First-principles data

cadmium gallium aluminum oxide CdGa₅Al₅O₁₆ (Cm, no. 8), neutral V_O (site 4 of 12), 27-atom host supercell, chemical potentials taken from the elemental phases
functional: MACE-MPA-0 (machine-learned potential)
formation energy: 5.87 eV

CaInClBr₂ (Cmcm, no. 63), neutral V_Br, 30-atom host supercell, chemical potentials taken from the elemental phases
functional: LDA
remark: doubtful: it includes the strain energy of another functional's geometry
formation energy: 4.18 eV

zirconium palladium antimonide Zr₃Pd₄Sb₄ (P1, no. 1), neutral V_Pd (site 3 of 4), 33-atom host supercell, chemical potentials taken from the elemental phases
functional: PET-OMat-S (machine-learned potential)
formation energy: 1.36 eV

La-Y-Sn compound La₃Y₂Sn₃ (P6₃/mcm, no. 193), neutral Y_Sn, 32-atom host supercell, chemical potentials taken from the elemental phases
functional: HSE06
remark: doubtful: it includes the strain energy of another functional's geometry
formation energy: 3.30 eV

zinc chromium telluride ZnCr₂Te₄ (Fd3̄m, no. 227), neutral V_Zn, 28-atom host supercell, chemical potentials taken from the elemental phases
functional: SevenNet-l3i5 (machine-learned potential)
formation energy: 0.89 eV

ZnSb₂Te (R3m, no. 160), neutral Zn_Te, 28-atom host supercell, chemical potentials taken from the elemental phases
functional: vdW-DF2
remark: doubtful: it includes the strain energy of another functional's geometry
formation energy: 2.18 eV

barium iron bismuth oxide Ba₃Fe₂BiO₉ (P3̄m1, no. 164), neutral V_Fe, 30-atom host supercell, chemical potentials taken from the elemental phases
functional: r²SCAN
formation energy: 6.04 eV

Hf-Ru-Al compound Hf₃Ru₄Al (R3̄m, no. 166), neutral Al_Hf (14-fold site), 32-atom host supercell, chemical potentials taken from the elemental phases
functional: PET-OMAD-S (machine-learned potential)
formation energy: 0.45 eV

Ta-Fe compound Ta₃Fe (Pm3̄n, no. 223), neutral V_Fe, in the iron-rich limit, using a cell of 32 atoms
functional: LDA
remark: doubtful: it includes the strain energy of another functional's geometry
formation energy: 3.87 eV

PbCdOCl2 (P21/c), neutral Cd-on-Pb antisite, 40-atom cell, from the pure elements
functional: PBEsol
formation energy: 1.20 eV

hafnium tantalum carbide HfTa₇C₈ (P2/m, no. 10), neutral Hf_Ta (site 1 of 5), 32-atom host supercell, chemical potentials taken from the elemental phases
functional: r²SCAN
formation energy: -0.97 eV

GeSi₂C₃ (Cm, no. 8), neutral Ge_C (site 1 of 3), 54-atom host supercell, chemical potentials taken from the elemental phases
functional: r2SCAN+D3(BJ)
remark: doubtful: the cell isn't fully relaxed
formation energy: 1.89 eV